DFT-PBEsol gives Hf diffusion within the Σ5 symmetric tilt grain boundary with (210) boundary plane and [001] tilt axis in fcc Rh (remark: the same calculation in r2SCAN missed its lab check) an excess energy of Hf on a substitutional site over the most favorable Hf configuration there of 0.00 eV, an energy of the Hf_Rh–V_Rh pair relative to the most stable Hf state there of 0.32 eV and an energy of interstitial or interstitialcy Hf above the most favourable Hf configuration there of 1.09 eV.

DFT-r2SCAN gives an O atom (bonded to 1 In, 1 Ga and 1 Zn; 3.44 Å from the defect) at an O vacancy holding one H (charge -1; as H on metal; the missing O was bonded to 2 In, 1 Ga and 1 Zn; nearest metals Ga at 2.1 Å, In at 2.1 Å, Zn at 2.5 Å, In at 2.5 Å and In at 3.6 Å) in amorphous In-Ga-Zn oxide (In:Ga:Zn = 3:2:1) (remark: such values missed their lab check; a learned potential made the glass; metals trap two of the electrons, and in HSE06 such forms are almost never as stable as charge +1; includes a lasting rearrangement of the glass) a ¹⁷O C_Q of 5.35 MHz and a ηQ of 0.40.

B3LYP-D4/C-PCM gives the first transition state for Si–O bond cleavage in Si(OH)F2-OSiH3 (SiO2 cluster model) by HF in water (6 further explicit waters, etchant at 1 mol/L, associative path; at this point: Si-F forms) a Si–O distance to the leaving group of 1.606 Å, an imaginary frequency (absolute value) of 116 cm⁻¹, an incipient Si–F bond length of 2.350 Å and a ∠(forming bond, bond to LG) of 82 deg.

PBE0-D3(BJ)/SMD//B3LYP-D4 gives the wet-etch step in which aqueous OH⁻ breaks the Al-N bond of the AlN cluster model Al(NH2)2(NH3)-NHAl(NH2)2(NH3) (hydrolysis reaction, 3 additional explicit waters, etchant concentration 1 mol/L) (remark: this method missed its lab check; a structure keeps a stray imaginary mode; includes the metal's uptake of water; the metal may hold too few waters; forms with a further bridge, which can be much lower, were left out) a ΔG(separated reactants → reactant complex) at 25 °C of -110.5 kJ mol⁻¹.

DFT-PBEsol gives the band of the skeletal bend at N bonded to two C and Ge (mixed with the Ge-N stretch of N bonded to two C and Ge; motion of the slab's own bonds; one mode per cell) at the reacting site after the step SiMe3(NMe2) → SiMe3* + NMe2* on bare buckled-dimer Ge(100)-p(2×2) surface (1.3 nm² surface cell) (remark: not checked against measurements; the product may have lower forms; rough, from few k-points) a sum of the two in-plane components of the infrared intensity per cell of 39 km/mol.

rev-vdW-DF2 predicts that the band of the C-Si stretch of SiH3 bonded to C (mixed with the symmetric Si-C stretch of C bonded to four Si; one mode per cell) at the reacting site after the step Si2H6(g) → SiH3* + SiH3* (at the two atoms of one dimer (bare Si and bare C)) on otherwise H-covered Si(001)-2×1 (2.4 nm² cell) (remark: the product may have lower forms) has a mean bond distance of the stretching bonds of 1.891 Å.

LAK on r2SCAN geometries gives an O atom (bonded to 2 Ga and 1 Zn; 3.29 Å from the defect) at an O vacancy (charge 0; the missing O was bonded to 1 In, 1 Ga and 2 Zn; nearest metals Ga at 1.6 Å, In at 1.6 Å, Zn at 2.7 Å, Zn at 2.9 Å and Ga at 3.1 Å) in amorphous multicomponent oxide with In, Ga and Zn cations in a mole ratio of 1:1:2 (remark: such values missed their lab check; a learned potential made the glass) a ¹⁷O C_Q of 4.72 MHz.

r2SCAN+rVV10//rev-vdW-DF2 gives the reaction Ir(CH2CHCHCH2)(Cp)* → Ir(Cp)* + CH2CHCHCH2* on Ir(111) precovered with 5.6 NH per nm² (supercell area of 1.61 nm²) (remark: the same calculation in rev-vdW-DF2 missed its lab check on clean surfaces' barriers; the layer has a lower arrangement that the search missed; counts from the reactant's rearranged layer; the top may be too high, as its layer is in a higher form than the reactant's; the search may have missed a lower arrangement of the layer; DFT didn't follow the whole path) an ETS − E(gas-phase reactant) of 1.27 eV.

LAK on r2SCAN geometries gives an H atom (of a hydroxyl; nearest O at 0.969 and 2.19 Å; its O has Ga at 2.24 Å (which has 6 O), In at 2.26 Å (5 O), In at 2.28 Å (6 O)) at interstitial H (charge -1; as a hydroxyl; nearest metals Ga at 2.4 Å, In at 2.6 Å, In at 2.7 Å, In at 2.8 Å and In at 2.9 Å) in amorphous oxide of In and Ga in the atomic ratio 3:1 (remark: such values missed their lab check, which had only other elements; a learned potential made the glass; metals trap two of the electrons, and in HSE06 such forms are almost never as stable as charge +1; includes a lasting rearrangement of the glass) a nuclear quadrupole coupling constant C_Q of ²H of 0.285 MHz and a ηQ of 0.03.

HSE06-D3(BJ)//r2SCAN+rVV10 predicts that the etch step SOCl2(g) → Cl (on 1 Ga) + SOCl (on 1 As) (SOCl2 breaking its S-Cl bond) on bare GaAs(110) slab (cell area 1.35 nm²) (remark: its k-points omit Γ, so the gap may be too wide) has a calculated initial thin-slab band gap including surface states of 2.03 eV, a slab valence band maximum (VBM) including surface states, relative to vacuum, before reaction of -5.70 eV, a position of the slab's lowest empty level prior to reaction, with the vacuum level set to zero of -3.67 eV, a calculated thin-slab energy gap at the reaction saddle point, taking surface states into account of 2.03 eV and a calculated E_gap (thin slab, incl. surface states, products adsorbed) of 2.00 eV.

DFT-HSE06 predicts that a nearest-neighbor Mg(Hf)–F(O) pair in monoclinic HfO2 (P21/c) (charge 0, spin 1/2, on the O site with 3 Hf at a mean 2.08 Å, about C1 symmetry, nucleus: Hf with 7 O at 2.04 to 2.23 Å, 2.23 Å from the atom with the most spin) (remark: this charge is never the stable one; the isotropic part lacks core polarization) has a smallest-magnitude principal value of the ¹⁷⁷Hf hyperfine tensor of -15.7 MHz, a ¹⁷⁷Hf HFC principal value Aii (second largest in magnitude) of -16.4 MHz and a largest-magnitude principal value of the ¹⁷⁷Hf hyperfine tensor of -17.9 MHz.

LAK on r2SCAN geometries predicts that an O atom (bonded to 1 In and 3 Zn; 3.25 Å from the defect) at an O vacancy (charge +2; the missing O was bonded to 1 In and 3 Zn; nearest metals Zn at 2.1 Å, Zn at 2.3 Å, In at 2.6 Å, Zn at 2.9 Å and Zn at 2.9 Å) in amorphous In-Zn oxide (In:Zn = 1:2) (remark: such values missed their lab check; a learned potential made the glass) has a ¹⁷O C_Q of -1.87 MHz.

rev-vdW-DF2//r2SCAN+rVV10 predicts that the etch step (*N)2(*NH)Si(NH2) + HCl(g) → (*N)2(*NH)SiCl + NH3(g) (HCl replacing NH2) on β-Si3N4(0001) surface with 6.0 NH2 and 6.0 NH groups per nm² (1.50 nm² supercell) (remark: r2SCAN+rVV10 missed its lab check on barriers; a higher saddle may lie on the way; the saddle covers only a later part of the step; the saddle covers only part of the step) has a reverse activation barrier relative to the adsorbed products of 1.48 eV.

rev-vdW-DF2 gives adsorbed CCC on Al/Ru-terminated RuAl(110) a net charge of the adsorbed species by Bader analysis of -1.61 e, a work function change upon adsorption at one adsorbate per 1.01 nm² of 0.20 eV and an upper end of the adsorbate's harmonic vibrational spectrum of 1415 cm⁻¹.

ωB97M-V/C-PCM//B3LYP-D4 gives the formation of SiH(OH)2(GeH3) and H2 from H2O and SiH2(OH)(GeH3) in aqueous solution (in pure water, 1 M undissociated molecules, continuum solvation only) (remark: checked against only a few measurements) a change in Gibbs energy on reaction at 25 °C of -87.4 kJ mol⁻¹.

DFT-r2SCAN predicts that an O atom (bonded to 2 Ga and 1 Zn; 3.22 Å from the defect) at interstitial H (charge +1; as a hydroxyl; nearest metals Zn at 2.4 Å, Ga at 2.5 Å, Ga at 2.5 Å, In at 2.7 Å and In at 2.8 Å) in amorphous multicomponent oxide with In, Ga and Zn cations in a mole ratio of 1:4:1 (remark: not checked against measurements; a learned potential made the glass; without the cell's charged background, about 0.2 eV higher per unit of positive charge; with the core hole its sign may differ) has an O 1s binding energy shift in the initial-state approximation, relative to the O mean in the pristine film of -0.23 eV and a defect-induced initial-state shift in the O 1s binding energy of the same atom of 0.15 eV.

ωB97M-V/SMD//B3LYP-D4 with no outer waters and a literature proton hydration energy predicts that the loss of H⁺ from the neutral complex [MoO2(C2HO4)2(H2O)] to give [MoO2(C2H2O4)(C2O4)(OH)]⁻ in water (ligand, in any protonation state: oxalate) (remark: this method missed its lab check; the method's mean absolute error on like measurements is 4.1 log units) has a −log₁₀ Ka (T = 25 °C) of -8.0 and a standard molar Gibbs energy of reaction at 25 °C of -45.8 kJ mol⁻¹.

DD-PBE0 on HSE06 geometries gives a nearest-neighbor Zn(Ga)–Al(Ga) pair in beta-Ga2O3 (charge +1, spin 1, on the Ga site with 4 O at a mean 1.84 Å and the Ga site with 6 O at a mean 2.00 Å, about C1 symmetry, nucleus: Ga with 4 O at 1.82 to 1.92 Å, 1.92 Å from the atom with the most spin) (remark: the isotropic part lacks core polarization) a Fermi contact term for ⁶⁹Ga of -31.4 MHz and a b(⁶⁹Ga) (axial hf term, A∥ = a + 2b) of -0.50 MHz.

DFT-HSE06 predicts that W(Ga) in monoclinic InGaZnO4 (P2/m) (Ga and Zn ordered in rows, charge +2, spin 1/2, about Cs symmetry, nucleus: In with 6 O at 2.15 to 2.32 Å, 3.73 Å from the atom with the most spin) (remark: sensitive to the k-mesh; the isotropic part lacks core polarization) has a ¹¹⁵In isotropic hyperfine constant of 79.2 MHz and an anisotropic ¹¹⁵In hyperfine interaction constant b (A∥ = a + 2b) of 3.92 MHz.

rev-vdW-DF2 predicts that the reaction SiH3Cl* → SiH2Cl* + H* on Si-terminated NbSi2(10-12) precovered with 7.8 CH3O per nm² (1.53 nm² cell) (remark: this method missed its lab check on clean surfaces' barriers; the surface itself rearranges; the layer rearranges into a higher form than its reference, and a lower one may exist; the barrier may be far too high, as the top wasn't joined to the reactant; no saddle, as the path falls straight to the products) has a maximum energy along the proposed path relative to the separately adsorbed products of 0.80 eV and a maximum energy along the proposed reaction path, relative to the gas-phase reactant of 0.57 eV.

G0W0@ωB97X-D3(BJ)//ωB97X-D3(BJ) gives gaseous CHF2CHF (name: 1,2,2-trifluoroethyl radical) (remark: not checked against measurements) an ionisation energy of occupied level 13, counted from the highest, degenerate levels grouped of 22.3 eV, an ionisation energy of occupied level 14, counted from the highest, degenerate levels grouped of 25.2 eV, an ionisation energy of occupied level 15, counted from the highest, degenerate levels grouped of 25.7 eV, an ionisation energy of occupied level 16, counted from the highest, degenerate levels grouped of 37.7 eV and an ionisation energy of occupied level 17, counted from the highest, degenerate levels grouped of 39.3 eV.

transition-state theory on r2SCAN+rVV10 gives the reaction GeH4(g) → GeH3* + H* (dissociative adsorption) at the two atoms of one dimer (bare Si and bare Si) on otherwise H-saturated 3C-SiC(001)-2×1 slab (1.52 nm² supercell) (remark: this method missed its lab check on barriers) a log10 r (r in s⁻¹ per free site), from the gas phase at 1 Torr and 1100 °C of 4.0, a log10 r (r in s⁻¹ per free site), from the gas phase at 1 Torr and 1350 °C of 4.0, a log10 r (r in s⁻¹ per free site), from the gas phase at 1 Torr and 1600 °C of 3.9, a log10(k/s⁻¹) from the adsorbed state at 1100 °C of 11.9 and a log10(k/s⁻¹) from the adsorbed state at 1350 °C of 12.0.

PBEsol + Landauer transport predicts that the L10 TiAl(101) / 7.2 F atoms per nm² / L10 TiAl(101) junction (listed from the bottom up, close-packed rows parallel, the two leads aligned) (remark: the same calculation in r2SCAN missed its lab check on sharp joins of pure metals; an idealized interface; its magnetic state is unsure) has a RA of 2.49 fΩ m², a mean probability of electron backscattering at the interface of 68.4 % and an areal Landauer conductance of 0.2747 ×10¹⁵ S/m².

LAK on r2SCAN geometries gives an In atom (bonded to 6 O; 3.99 Å from the defect) at an O vacancy (charge +2; the missing O was bonded to 3 Ga; nearest metals Ga at 1.7 Å, Ga at 2.1 Å, Ga at 2.2 Å, Ga at 2.5 Å and Ga at 3.3 Å) in amorphous oxide of In and Ga in the atomic ratio 1:5 (remark: such values missed their lab check, which had only other elements; a learned potential made the glass) a ¹¹⁵In NMR quadrupolar coupling parameter C_Q of -235 MHz.

r2SCAN+rVV10 predicts that a top La atom (originally bonded to 8 Cl) carrying 1 en (en = ethylenediamine) on LaCl3(10-10) facet (1.96 nm² supercell) has a net Bader charge on the La atom of 2.14 e, a total Bader charge on the ligands of 0.15 e, an outward displacement of the La atom of 0.19 Å, a shortest bond distance from the La atom to the surface of 2.95 Å and a number of unbroken bonds between the La atom and the surface of 7.

ωB97X-D3(BJ) gives the transition state of the gas-phase protolysis TaH3Cp2 + CH3CH2OH → TaH3(CH3CH2O)Cp + CpH (singlet pathway) a d(H–C) of the forming bond of 1.33 Å and a forming-bond H-C Mayer BO of 0.54.

r2SCAN+rVV10 predicts that one triplet O2 molecule in CaMgSi2O6 in the amorphous state (at one cell's bottleneck, in a ring of 2 Ca, 1 Mg, 3 Si and 6 O atoms, centred 1.74 Å from the nearest atom of the undisturbed glass, closest contact O to O 2.30 Å, at the transition state) (remark: a learned potential made the glass; bonds of the glass change; the search can miss sites where the gas takes an electron or reacts; a lower path may be missing) has a largest harmonic wavenumber of the guest species with the host immobilized of 1440 cm⁻¹, a 2nd highest guest harmonic frequency in the frozen-host approximation of 340 cm⁻¹, a 3rd highest harmonic frequency of the guest (host atoms fixed) of 320 cm⁻¹, a rigid-host harmonic frequency ω of guest mode 4 (in descending order of frequency) of 210 cm⁻¹ and a rigid-host harmonic frequency ω of guest mode 5 (in descending order of frequency) of 170 cm⁻¹.

r2SCAN+rVV10 predicts that the band of the Zn-O stretch of OH bonded to Zn (mixed with the Zn-O stretch of O bonded to Si and Zn; motion of the slab's own bonds; one mode per cell) at the reacting site before the step Zn-O-H* + Hf(NMe2)4 → Zn-O-Hf(NMe2)3* + HNMe2 (earlier: ZnMe2 binds at O-H and loses Me as CH4, then H2O replaces the grafted group's Me with OH, releasing CH4) on α-cristobalite SiO2(101) with 4.9 single silanols per nm² (1.6 nm² cell) (remark: such values missed their lab check in r2SCAN+rVV10; less sure, as it couples to atoms that were held) has a harmonic vibrational frequency of 671 cm⁻¹ and a harmonic frequency ω of the deuterated analog (D for H) of 659 cm⁻¹.

harmonic transition-state theory on optB88-vdW//rev-vdW-DF2 predicts that the reaction HCHO* → HCO* + H* on Al/Cu-terminated θ-CuAl2(101) (remark: the same calculation in rev-vdW-DF2 missed its lab check on barriers; the surface itself rearranges) has a 300 °C reverse rate constant per site at unit coverages, log10(k/s⁻¹) of 8.4.

r2SCAN+rVV10 on rev-vdW-DF2 geometries gives an ordered monolayer of the thiol C6HF5S (R-SH → RS* + H*, R = pentafluorophenyl, H* on a surface anion) on (001) face of bare monoclinic WO3 (remark: not checked against measurements; a small difference, which magnifies errors; at one density or more, protons moved, so the layer isn't quite the equation's product) a differential reaction energy per molecule from 1.84 to 3.69 molecules/nm² (negative = favorable) of -1.1 eV.

HSE06 on r2SCAN+rVV10 geometries gives non-polar orthorhombic (Pbcn) HfO2 with La on 6.25% of the cation sites and Nb on 6.25% of the cation sites (clamped to the polar phase's (001) plane at 0% biaxial strain, in its own lowest orientation, one quasi-random Hf28La2Nb2O64 cell) (remark: not checked against measurements) a calculated band gap Eg (counting any defect levels) of 5.02 eV.

DFT-r2SCAN predicts that an O atom (bonded to 1 In and 2 Ga; 3.30 Å from the defect) at an O vacancy (charge 0; the missing O was bonded to 2 In and 1 Ga; nearest metals In at 1.3 Å, In at 1.8 Å, Ga at 2.9 Å, Zn at 3.3 Å and Zn at 3.5 Å) in amorphous multicomponent oxide with In, Ga and Zn cations in a mole ratio of 1:3:2 (remark: such values missed their lab check; a learned potential made the glass) has a ¹⁷O C_Q of 5.62 MHz and a ηQ of 0.41.